Calculated properties

Nb4SbSe8 (space group F-43m); r2SCAN+D3(BJ); calculated bandgap 0.00 eV
Sr3Sn2GeF18 (space group R32); BLYP+D3(BJ); calculated bandgap 5.44 eV
CrSbSe (space group P213), (001) surface, 6.3 Å film; HSE06 hybrid DFT; calculated bandgap 0.38 eV
CoGeTe (space group Pbca); HSE06 hybrid DFT (remark: doubtful: the k-points may have missed a band edge, or a crossing of bands); calculated bandgap 0.87 eV; vs observed: band gap 0.6 eV (orthorhombic, approximate)
intermetallic CoPd(10-11) (space group R-3m), film 9.1 angstroms in thickness; HSE12s; calculated bandgap 0.00 eV; vs observed: bulk Pd0.5Co0.5 (alloy): band gap 0 eV (metallic, no gap)
cesium rubidium scandium fluoride (Cs2RbScF6) (space group Fm-3m), (110) face, film 6.6 angstroms in thickness; DFT-LDA; calculated bandgap 5.78 eV
calcium aluminum selenide (CaAl2Se4), slab model of the (100) surface, film thickness ~7 Å, plane indexed on the ordered lattice, Te replacing the outermost Se atoms; HSE06 hybrid DFT; calculated bandgap 3.35 eV
titanium tin bismuth nitride (Ti4SnBiN2) (space group P-6m2), (11-20) face, film 8.0 angstroms in thickness; v2-sregTM; calculated bandgap 0.00 eV
SrCl4 (space group P-1), (100) surface, 15.3 Å film; r2SCAN meta-GGA; calculated bandgap 2.80 eV
indium aluminum telluride (InAlTe3) (space group R3m), two-dimensional structure, 1-layer-thick film; HSE12; calculated bandgap 0.00 eV
intermetallic MgY2Au(110) (space group P4/mmm), film 5.2 angstroms in thickness; HISS+SOC; calculated bandgap 0.00 eV
Al2WO6 (space group P-31m), (11-20) surface, 9.5 Å film; sX-LDA; calculated bandgap 3.72 eV
L12 NbRh3(311), film 3.5 angstroms in thickness; HSE06 hybrid DFT; calculated bandgap 0.00 eV
intermetallic Ru2CoAl3(101) (space group P4/mmm), film 5.6 angstroms in thickness; HISS; calculated bandgap 0.00 eV
intermetallic Np2Rh2In(100) (space group P4/mbm), film 11.2 angstroms in thickness; DFT-LDA; calculated bandgap 0.00 eV
Fe8Sn (space group I4/mmm), (100) surface, 11.3 Å film; r2SCAN meta-GGA; calculated bandgap 0.00 eV